Formula  Case  Method  Remark  Result
Ge(110) with H termination away from the reaction site  reaction Si2Cl6(g) → Si2Cl5* + Cl* (dissociative adsorption) at two bonded surface atoms (bare Ge and bare Ge), 1.36 nm² cell  HSE06-D3(BJ)//r2SCAN+rVV10  r2SCAN+rVV10 missed its lab check on barriers  activation barrier from the adsorbed state 0.53 eV; apparent barrier referenced to separated reactants -0.13 eV; reverse activation energy 1.66 eV; Ea,overall (largest energy increase from any state to a later one) 0.53 eV
amorphous SiO2 surface bearing 1.4 free OH groups per square nanometer  etch step (*O)SiF3 + HCl(g) → *OH + SiClF3(g) (HCl breaking the last Si-O back bond; once the site has reacted with 2 HF), at the Si that starts bonded to F at 1.56, F at 1.57, F at 1.58 and O at 1.59 Å, whose 1.59 Å bond breaks, 1.45 nm² cell  rev-vdW-DF2//r2SCAN+rVV10  r2SCAN+rVV10 missed its lab check on barriers; one patch of a glass that a learned potential made; one site of one small amorphous model; the surface is metastable, as it has a lower form  energy barrier from the adsorbed reactants to the transition state 1.18 eV; ΔE‡ measured from the separated reactants 0.94 eV; activation energy of the reverse reaction starting from the adsorbed products 0.82 eV; overall activation energy (maximum energy rise from any state to any later state, desorption included) 1.18 eV